Mg2Ga (P-62m, no. 189), Pb on the Mg site (13-fold site), 1 out of 18 by LDA (remark: doubtful: it includes the strain energy of another functional's geometry) => substitution energy 0.37 eV
BaGe7P12 (R-3, no. 148), Sb on the Ge site (6-fold site), 1 out of 14 by mBEEF (remark: doubtful: it includes the strain energy of another functional's geometry) => substitution energy 0.75 eV
tetragonal HfO2, W on the Hf site, 1 out of 16 by r2SCAN (remark: doubtful: two programs disagree under PBEsol) => substitution energy 6.27 eV
Zr5NiSb3 (P63/mcm), Zn substituting for Ni, 1 in 4 by PET-OMat-S (machine-learned potential) => substitution energy 0.07 eV
pyrochlore-type La2Zr2O7, Si on the O site (next to 4 La), 1 out of 28 by MACE-MPA-0 (machine-learned potential) => substitution energy 10.20 eV
Ge6Si5C (Pm, no. 6), As on the Si site (site 2 of 5), 1 out of 10 by PBEsol => substitution energy 0.20 eV
LaTiNbO6 (C2, no. 5), N on the O site (site 2 of 6), 1 out of 24 by r2SCAN+D3(BJ)-ATM (remark: doubtful: it includes the strain energy of another functional's geometry) => substitution energy 5.63 eV
Zr5C3Sn2 (C2/m), B substituting for C (site 2 of 2), 1 in 9 by PBEsol (remark: doubtful) => substitution energy 0.91 eV
MnNi3Zn2 (P4/mmm, no. 123), Al on the Zn site, 1 out of 8 by r2SCAN => substitution energy -0.88 eV
RhPd3As8 (R-3, no. 148), Au on the Pd site, 1 out of 6 by HSE06 => substitution energy 0.96 eV
CsLa2CuSe4 (Cmcm), Sb substituting for Se (next to 1 Cu), 1 in 16 by HSE06 => substitution energy 3.25 eV
Pd5Au2Cu (I4/mmm, no. 139), Pt on the Pd site (next to 4 Au and 8 Pd), 1 out of 20 by PBEsol => substitution energy 0.03 eV
Sc2TiZnN (P2/m), In substituting for Zn, 1 in 6 by PBEsol => substitution energy -0.71 eV
TaAl2 (Pnma), Mn substituting for Ta, 1 in 8 by PBEsol => substitution energy 0.62 eV
MgAg2GeS4 (Pmn21), Sb substituting for Ge, 1 in 4 by OFR2 (remark: doubtful: it includes the strain energy of another functional's geometry) => substitution energy 1.47 eV
Ag2Cu (P-3m1), Pb substituting for Ag (site 2 of 3), 1 in 24 by r2SCAN (remark: doubtful) => substitution energy 0.64 eV
ilmenite-type LiNbO3, Ir on the Nb site, 1 out of 8 by LDA (remark: doubtful: it includes the strain energy of another functional's geometry) => substitution energy 8.33 eV
Ca3Pd4Al4 (I-42m, no. 121), Ni on the Pd site, 1 out of 12 by r2SCAN => substitution energy 1.10 eV
Sr3Zn3Ga (P-1, no. 2), Cu on the Zn site (next to 2 Zn), 1 out of 12 by r2SCAN+SOC (remark: doubtful: it includes the strain energy of another functional's geometry) => substitution energy 0.37 eV
Ta2Si (I4/mcm, no. 140), Au on the Si site, 1 out of 8 by HSE06 (remark: doubtful: it includes the strain energy of another functional's geometry) => substitution energy 2.23 eV
VCo3 (Pm-3m), Ga substituting for Co, 1 in 24 by r2SCAN => substitution energy -0.41 eV
Sc2NbPt9 (P4/mmm, no. 123), Ir on the Pt site (site 2 of 4), 1 out of 18 by r2SCAN+rVV10 => substitution energy 0.78 eV
Ta5Nb2MoC8 (C2/m, no. 12), Ti on the Ta site (site 1 of 4), 1 out of 10 by r2SCAN+D3(BJ) => substitution energy -0.99 eV
Li2TiTeO6 (R3, no. 146), Zr on the Ti site, 1 out of 4 by r2SCAN => substitution energy -0.95 eV